First-principles data

1. W (Im-3m), Ir on W's site at the 1/2⟨111⟩ edge dislocation, Burgers vector 1/2⟨111⟩, line along ⟨112⟩, glide plane (110), one defect per 7.7 Å of line: PBEsol distance from Ir to its nearest atom (in the bulk) 2.76 Å, Löwdin charge of Ir (in the bulk) 0.30 e
2. added Ir atom in a-Al2O3, charge state +1, averaged over the lowest-energy site in each cell: r²SCAN (remark: this method missed its lab check; a learned potential made the glass) distance from Ir to its nearest atom 2.05 Å